First-principles data

compound  symmetry  theory  result
In₂AlPAs₂  I-4m2  LDA  theoretical bandgap 0.6 eV
In₂GaAs₃  P3m1  r2SCAN  atomic volume 27 A^3/atom